Simulation summary

Pd7InS2 [I4/mmm] by r2SCAN meta-GGA -> average Bader charge of Pd 0.00 e, average Bader charge of In 0.86 e, average Bader charge of S -0.42 e
K2LiScP2 [Ibam] by r2SCAN+rVV10 -> average Bader charge of K 0.75 e, average Bader charge of Li 0.87 e, average Bader charge of Sc 1.64 e, average Bader charge of P -2.00 e
Ta6PtSn [Pm-3] by r2SCAN meta-GGA -> average Bader charge of Ta 0.50 e, average Bader charge of Pt -2.07 e, average Bader charge of Sn -0.93 e
K2CaMgBi2 [P-4m2] by r2SCAN+rVV10 -> average Bader charge of K 0.75 e, average Bader charge of Ca 1.33 e, average Bader charge of Mg 1.39 e, average Bader charge of Bi -2.12 e
TmPtSb [F-43m] by r2SCAN meta-GGA -> average Bader charge of Tm 1.70 e, average Bader charge of Pt -1.50 e, average Bader charge of Sb -0.20 e
Y3Au2Sn4 [C2/m] by r2SCAN meta-GGA -> average Bader charge of Y 1.69 e, average Bader charge of Au -1.41 e, average Bader charge of Sn -0.57 e
Bi2CuScS5 [Cmc21] by r2SCAN meta-GGA -> average Bader charge of Bi 1.33 e, average Bader charge of Cu 0.51 e, average Bader charge of Sc 1.85 e, average Bader charge of S -1.00 e
12H-Na2Ba6Ru2V2O17 by r2SCAN meta-GGA -> average Bader charge of Na 0.88 e, average Bader charge of Ba 1.62 e, average Bader charge of Ru 2.01 e, average Bader charge of V 2.21 e, average Bader charge of O -1.17 e